Calculated properties

Task: estimate the r²SCAN+rVV10 with HSE06 band edges result for Y(0001) on YOF(0001) (rhombohedral oxyfluoride structure).
Answer: n-type SBH 1.42 eV

Task: estimate the r2SCAN result for the (2-1-11) surface of Zn2Cr7SbSe2S6 (space group P-31m).
Answer: specific surface energy 0.56 J/m²

Task: estimate the r²SCAN+rVV10 with HSE06 band edges result for rhombohedral Ba3Nb2O8 (01-12)/tetragonal BaHfN2 (001).
Answer: valence band offset E_v(Ba3Nb2O8) − E_v(BaHfN2) -4.08 eV and conduction band offset E_c(Ba3Nb2O8) − E_c(BaHfN2) -0.0276 eV

Task: estimate the r²SCAN+rVV10 result for the cubic GaN (110)/tetragonal Si3Ge (112) [diamond structure (110)] interface.
Answer: ideal work of separation 2.08 J/m², shortest interatomic distance across the interface 1.80 Å and interface dipole Δ -0.739 eV

Q: What does r²SCAN+rVV10 give for Mo (110)/corundum-structured Al2O3 (01−12)?
A: The equilibrium interface separation d_eq is 2.04 Å.

Q: What does r²SCAN+rVV10 give for the cubic LiCl (100)/scheelite-type CaZnF4 (001) interface?
A: The ideal work of separation is 0.907 J/m², the shortest interatomic distance across the interface is 1.84 Å and the interface dipole Δ is -0.404 eV.

Task: estimate the r²SCAN+rVV10 result for P63/mmc Be(10-10) on F-43m ZnS(110).
Answer: shortest interatomic distance across the interface 2.09 Å and interface dipole Δ -0.170 eV

Task: estimate the r²SCAN+rVV10 result for monolayer BiOCl supported on Sc (0001) (remark: the sheet didn't stay whole).
Answer: energy per unit area to separate the interface into unrelaxed slabs 5.07 J/m², interfacial separation d_int 1.81 Å, WF of the contact 3.67 eV and change in vacuum level upon adsorption of the 2D material 1.09 eV

Task: estimate the a dielectric-dependent hybrid+SOC result for CaSnO3/PbTiO3 on Sr0.5Ca0.5HfO3(001).
Answer: valence band offset E_v(CaSnO3) − E_v(PbTiO3) -1.87 eV, calculated band gap of CaSnO3 4.61 eV and calculated band gap of PbTiO3 2.30 eV

Q: What does r²SCAN+rVV10 give for the fluorite-type NiSi2 (111)/cubic BAs (111)A interface, fit 3 (remark: this method failed a lab check: work of separation)?
A: The ideal work of separation is 2.13 J/m².

Q: What does r²SCAN+rVV10 with HSE06 band edges give for NiAl (110)/BaO (001)?
A: The n-type SBH is 0.380 eV.

Q: What does an optimally tuned hybrid (PBE-based, with a spin-orbit correction) give for NH4NaLi2Lu3Be2F17 (space group P31c)?
A: The calculated difference between the minimum direct gap and the fundamental gap with the optimally tuned hybrid functional is 0.00 eV.